| Crystal | Theory | Shortest distance across [Å] | Interface dipole [eV] |
|---|---|---|---|
| Pm-3m SrMg(100)/I4/mmm Ba₃In₂O₆(001) interface | r²SCAN+rVV10 | 1.92 | 0.896 |